First-principles data

When Sb3AsO2S4 in Cm is calculated with rVV10, the density ρ is 4.510 g cm⁻³, the mean nearest-neighbour (NN) spacing is 2.286 angstrom, the cell length a is 14.58 angstrom, the b is 3.800 angstrom, the unit-cell edge length c is 7.986 angstrom and the cell angle beta (conventional cell) is 91.93 °.
We ran rev-vdW-DF2 on CaScSb in P4/nmm and found that its mean density of states in a window of roughly ±0.2 eV centred on E_F is 1.063 states/eV per atom.
When NbRuNiAl in I-4m2 is calculated with PET-OMat-S (machine-learned potential), the G_VRH is 58.87 GPa, the Young's modulus E in the Hill approximation is 160.5 GPa, the stiffness matrix element C11 is 235.8 GPa, the stiffness matrix element C12 is 163.8 GPa, the stiffness matrix element C13 is 180.6 GPa and the stiffness matrix element C33 is 243.1 GPa.
When NbMo2Cu in Ama2 is calculated with DFT (PBEsol), the V/N is 14.9 Å^3/atom.
Experimentally, unstrained Fe3Al (D03, Fm-3m) has an ordered moment of 2.14 μB (for Fe, the other Fe site, not Fe1). When D03 Fe3Al (+1% biaxial strain in the (001) plane) is calculated with HSE06 hybrid DFT, the mean density of states in a window of roughly ±0.2 eV centred on E_F is 0.408 states/eV per atom, the spin polarization around the Fermi energy is -41.54 %, the highest spin magnetic moment among all atomic sites is 3.011 μ_B, the energy difference ΔE with respect to the unstrained lattice is -8.922 meV per atom and the average in-plane stress (tensile positive) is -2.603 GPa.
When ScAlO3 in P2_1/m is calculated with DFT (PBEsol), the long-wavelength refractive index n_∞ averaged over polarisation directions is 1.889.
When ordered PbS0.75Se0.25 in Pmmn is calculated with DFT-LDA (remark: doubtful: it includes the strain energy of another functional's geometry), the formation enthalpy is -0.45 eV per atom.
We ran DFT-LDA on Cd3ZnS2Te2 in R3m and found that its formation enthalpy is -0.52 eV per atom.